Simulation summary

Task: estimate the r²SCAN result for the (101) ZrHf7O16 surface (space group P-1, triclinic).
Answer: surface formation energy 1.50 J/m2